Computed values

Formula; System; Method; Remark; Result
V_O near the a-La2O3/a-HfO2 interface; a-La2O3 side, 2.3 Å from interface 1, site with 4 La nearest neighbors; r2SCAN meta-GGA; "one site in one model; the glass itself may hold the carrier; a lower electronic state wasn't relaxed; the same calculation in HSE06 missed its lab check"; thermodynamic charge-state transition energy (0/-1) measured from the valence band top of amorphous La2O3 3.37 eV
V_O near the a-La2O3/a-SiO2 interface; a-La2O3 side, 2.2 Å from interface 2, site with 4 La nearest neighbors; HISS; "one site in one model; a metastable level in HSE06; the glass itself may hold the carrier; not converged with the cell's size; a lower structure may be missing; the same calculation in HSE06 missed its lab check"; thermodynamic charge-state transition energy (+2/0) measured from the valence band top of amorphous La2O3 4.36 eV